{"formula": "Ta substituting for one Co atom at a depth of 3.0 Å in Co/Si-terminated CoSi(100)", "xc": "rev-vdW-DF2", "Ta z-coordinate relative to the top atoms of the clean slab (positive towards vacuum) [Å]": -2.82, "distance of Ta from the ideal lattice position [Å]": 0.23, "Ta–Co NN distance [Å]": 2.50, "Ta–Si NN distance [Å]": 2.52, "Bader effective charge of Ta [e]": 0.98, "max. host atom displacement [Å]": 0.50}